Computed values

We ran PBEsol + Boltzmann transport with a constant mean free path on La7Ni16 (space group I-42m) (at the r2SCAN equilibrium geometry) (remark: the same calculation in r2SCAN missed its lab check) and found that its ordinary weak-field Hall coefficient at 295 K (negative if electron-like) (field along a) is 2.33 ×10⁻¹⁰ m³/C, its ordinary weak-field Hall coefficient at 295 K (negative if electron-like) (field along c) is 3.45 ×10⁻¹⁰ m³/C and its ordinary weak-field Hall coefficient at 295 K (negative if electron-like) (averaged over directions) is 2.71 ×10⁻¹⁰ m³/C.

When Ti2Ni-type Hf2Co (at the r2SCAN equilibrium geometry) is calculated with HSE06 + Boltzmann transport with a constant mean free path (remark: the same calculation in r2SCAN missed its lab check), the ordinary weak-field Hall coefficient at 295 K (negative if electron-like) is -1.36 ×10⁻¹⁰ m³/C.

We ran r²SCAN + SOC + Boltzmann transport with a constant relaxation time on CaPdPb (space group Pnma) (r2SCAN structure, axes b < a < c) (remark: the same calculation in r2SCAN missed its lab check on Hall coefficients for a constant mean free path) and found that its ordinary weak-field Hall coefficient at 295 K (negative if electron-like) (field along a) is 3.73 ×10⁻¹⁰ m³/C, its ordinary weak-field Hall coefficient at 295 K (negative if electron-like) (field along b) is -4.84 ×10⁻¹⁰ m³/C, its ordinary weak-field Hall coefficient at 295 K (negative if electron-like) (field along c) is -4.96 ×10⁻¹⁰ m³/C and its ordinary weak-field Hall coefficient at 295 K (negative if electron-like) (averaged over directions) is -2.02 ×10⁻¹⁰ m³/C.

When Hf2Ni2Sn (space group P4/mbm) (at the r2SCAN equilibrium geometry) is calculated with r²SCAN + Boltzmann transport with a constant mean free path (remark: this method missed its lab check; so anisotropic that a polycrystal's value can lie far from the mean), the ordinary weak-field Hall coefficient at 295 K (negative if electron-like) (field along a) is 0.409 ×10⁻¹⁰ m³/C, the ordinary weak-field Hall coefficient at 295 K (negative if electron-like) (field along c) is 10.5 ×10⁻¹⁰ m³/C and the ordinary weak-field Hall coefficient at 295 K (negative if electron-like) (averaged over directions) is 3.76 ×10⁻¹⁰ m³/C.